First-principles data

MoTa3 [Imma] by r²SCAN => lattice constant a 3.258 Å, lattice constant b 4.592 Å, lattice constant c 18.57 Å, density 15.28 g/cm³, mean distance to the nearest neighbour 2.796 Å, shortest distance between two atoms 2.743 Å